Calculated properties

Calculations on Cu on In's site near the interface of amorphous HfO2 on amorphous In3GaZn2O8 (0.6 Å into the amorphous In3GaZn2O8 from interface 2, at a site bonded to 6 O) with HSE06 (remark: one site in one model; includes a wider rearrangement of the stack; involves a charge at which the stack's own anions bond to each other; a broken-symmetry spin state) yield a +2/+1 trap level above the valence band edge of amorphous In3GaZn2O8 of 1.05 eV, a trap level (+2/+1) below EC of a-In3GaZn2O8 of 1.22 eV, a +2/+1 trap level above the valence band edge of amorphous HfO2 of 1.04 eV and a trap level (+2/+1) below EC of a-HfO2 of 4.52 eV.